monoclinic ZnCd3SSe2Te (Cm) by PBEsol -> E_form -0.5 eV atom⁻¹
BaAg3Ge (I4mm) by HSE06 -> E_form -0.2 eV atom⁻¹